r2SCAN run on titanium chromium carbide (Ti4CrC5) (space group R-3m), (0001) slab, terminated by a half layer of Cr, with C beneath finished: mean in-plane tensile surface stress = -1.6 N/m
r2SCAN run on MgCrPd6 (space group P4/mmm), (112) surface, ending in MgCrPd6 over MgCrPd6 finished: mean in-plane tensile surface stress = 1.7 N/m
r2SCAN run on Eu-Pb compound Eu5Pb3 (space group I4/mcm), (110) slab, terminated by a half layer of Eu2Pb2, with 2 Eu beneath finished: mean in-plane tensile surface stress = 0.1 N/m
r²SCAN+rVV10 run on barium palladium antimonide (BaPd2Sb2) (space group I4/mmm), (001) slab, terminated by a half layer of Ba, with Sb beneath finished: mean in-plane tensile surface stress = 0.9 N/m
r2SCAN run on Ta11Ru (space group Immm), (011) surface, ending in half a plane of Ru over Ta finished: mean in-plane tensile surface stress = 2.3 N/m
r2SCAN run on La-Mg-Co compound La4MgCo (space group F-43m), (110) slab, terminated by 2 La (out of 5 La), with Co, 3 La (out of 5 La) and Mg beneath finished: mean in-plane tensile surface stress = 0.3 N/m
r2SCAN run on calcium gold phosphide (CaAuP) (space group P63/mmc), (10-10) slab, terminated by a half layer of Ca, with AuP beneath finished: mean in-plane tensile surface stress = -1.6 N/m
r2SCAN run on Ba-Mg-In compound Ba2MgIn6 (space group P-3m1), (10-11) slab, terminated by a half layer of Mg, with 2 In beneath finished: mean in-plane tensile surface stress = 0.4 N/m